First-principles data

compound, symmetry, functional, result, observed
Bi1 Ge1 Nb1 O6, "P312, No. 149", r2SCAN+rVV10, density 6.90 g/cm³; cohesive energy 5.52 eV/atom, -
K1 O2 Sc1, "R3̄m, No. 166", r2SCAN+rVV10, density 3.57 g/cm³; energy above competing phases -126 meV/atom; cohesive energy 5.80 eV/atom, "density 3.46 g/cm³ (α-NaFeO2 type, powder)"
Cu1 Pd1 Zn1, "Cmcm, No. 63", r2SCAN, density 9.88 g/cm³; cohesive energy 3.49 eV/atom; states at Fermi level 0.255 per eV per atom, -
Ba1 Se4 Si1 Sr1, "P2₁, No. 4", r2SCAN+rVV10, density 4.67 g/cm³; cohesive energy 4.51 eV/atom, -
As1 Ba1 Pt1, "P6̄m2, No. 187", r2SCAN, density 8.65 g/cm³; energy above competing phases 21 meV/atom; cohesive energy 4.66 eV/atom; states at Fermi level 0.55 per eV per atom, -
hafnium disulfide, "Fd3̄m, No. 227", r2SCAN+rVV10, density 5.93 g/cm³; energy above competing phases 9 meV/atom; cohesive energy 6.08 eV/atom, "HfS2 (hexagonal, P-3m1): density 6 g/cm³"
K2 Se1 Te2, "Immm, No. 71", r2SCAN+rVV10, density 4.09 g/cm³; cohesive energy 2.72 eV/atom, -
Li2AgAl, Fm-3m, r2SCAN, density 4.09 g/cm³; energy above competing phases 110 meV/atom; cohesive energy 2.52 eV/atom; states at Fermi level 0.28 per eV per atom, -